When CaNiO3 (space group R-3) is calculated with r²SCAN, the ΔEf is -1.8 eV per atom.
When Rb2BiF5 (space group P4mm) is calculated with r²SCAN, the ΔEf is -2.7 eV per atom.